{"compound": "Sc2InAlN4", "space_group": "P3m1", "system": "at 8 GPa", "method": "PET-OMAD-S (machine-learned potential)", "κl,avg (300 K) [W m⁻¹ K⁻¹]": 23.82, "κL perpendicular to c at 300 K [W m⁻¹ K⁻¹]": 20.85, "c-axis lattice thermal conductivity at 300 K [W m⁻¹ K⁻¹]": 29.76, "average lattice thermal conductivity of the isotopically pure crystal at 300 K [W m⁻¹ K⁻¹]": 23.85}
{"compound": "fluorite CeO₂", "system": "+2% biaxial strain parallel to (001)", "experiment": "unstrained CeO2 (Fm-3m): thermal conductivity 12 W/(m K) (300 K, technical insulator ceramic, not fully dense), thermal conductivity 11.7 W/(m K) (320 K), thermal conductivity 12 W/(m K) (ceramic, 300 K)", "method": "PET-OMat-S+D3(BJ) (machine-learned potential)", "κl,avg (300 K) [W m⁻¹ K⁻¹]": 9.621, "κL perpendicular to c at 300 K [W m⁻¹ K⁻¹]": 9.167, "c-axis lattice thermal conductivity at 300 K [W m⁻¹ K⁻¹]": 10.53, "average lattice thermal conductivity of the isotopically pure crystal at 300 K [W m⁻¹ K⁻¹]": 9.631}
{"compound": "hexagonal PdO₂", "space_group": "P6₃mc, #186", "system": "+0.5% biaxial strain parallel to (0001)", "method": "PET-OMat-S+D3(BJ) (machine-learned potential)", "κl,avg (300 K) [W m⁻¹ K⁻¹]": 171.3, "κL perpendicular to c at 300 K [W m⁻¹ K⁻¹]": 255.1, "c-axis lattice thermal conductivity at 300 K [W m⁻¹ K⁻¹]": 3.680, "average lattice thermal conductivity of the isotopically pure crystal at 300 K [W m⁻¹ K⁻¹]": 208.6}
{"compound": "Al3NO3", "space_group": "R-3m", "method": "PET-OMAD-S (machine-learned potential)", "κl,avg (300 K) [W m⁻¹ K⁻¹]": 37.22, "κL perpendicular to c at 300 K [W m⁻¹ K⁻¹]": 34.67, "c-axis lattice thermal conductivity at 300 K [W m⁻¹ K⁻¹]": 42.32, "average lattice thermal conductivity of the isotopically pure crystal at 300 K [W m⁻¹ K⁻¹]": 37.26}